DFT results

Task: estimate the GGA-PBE result for C₂SiTa (space group P3m1) (P3m1 chemical order, 12% hetero-pairs) (remark: doubtful: it includes the strain energy of another functional's geometry).
Answer: relative energy E_rel (reference: P63mc ordering) -133.4 meV per atom

Task: estimate the GGA-PBEsol result for MgO₃Zn₂ (space group P3m1) (P3m1 chemical order, 33% hetero-pairs).
Answer: relative energy E_rel (reference: P63mc ordering) -0.288 meV per atom

Q: What does PW91 give for Ga2AlN3 (space group P3m1) (P3m1 order with 17% unlike pairs) (remark: doubtful: it includes the strain energy of another functional's geometry)?
A: The relative energy E_rel (reference: P63mc ordering) is -1.013 meV per atom.

Q: What does PET-MAD-S 1.6+D3(BJ) (machine-learned potential) give for As₂Ga₃P (space group P3m1) (P3m1 chemical order, 17% hetero-pairs)?
A: The relative energy E_rel (reference: P63mc ordering) is -1.504 meV per atom.

Task: estimate the GGA-PBEsol result for As₂In₃P (space group P3m1) (P3m1 chemical order, 33% hetero-pairs).
Answer: relative energy E_rel (reference: P63mc ordering) -0.079 meV per atom

Q: What does PET-MAD-S 1.6 (machine-learned potential) give for C₂NbSi (space group P3m1) (P3m1 chemical order, 12% hetero-pairs)?
A: The relative energy E_rel (reference: P63mc ordering) is -114.1 meV per atom.

Task: estimate the HSEsol result for C₂SiTi (space group P3m1) (P3m1 chemical order, 38% hetero-pairs) (remark: doubtful: it includes the strain energy of another functional's geometry).
Answer: relative energy E_rel (reference: P63mc ordering) -35.78 meV per atom

Q: What does PET-OMat-S+D3(BJ) (machine-learned potential) give for ZrSiC2 (space group P3m1) (P3m1 order with 25% unlike pairs)?
A: The relative energy E_rel (reference: P63mc ordering) is -93.73 meV per atom.